First-principles data

Within rev-vdW-DF2, TaWSe<sub>2</sub>Te<sub>2</sub> [P-6m2] (ε_[1-100] = +1.6%, uniaxial) is found to have a mean strain normal to the load axis of -0.344 %.